| compound | functional | theoretical lowest direct band-gap energy E_dir [eV] | experimental value |
|---|---|---|---|
| cubic GaN | GW (G0W0 from PBE) | 2.925 | band gap = 3.27 eV (zinc-blende, approximate value) |